DFT results

Task: estimate the r²SCAN result for a substitutional In dopant (InC) in diamond (C) (charge -1).
Answer: onsite force constant Φii of the indium atom along any direction 47.5 eV/Å²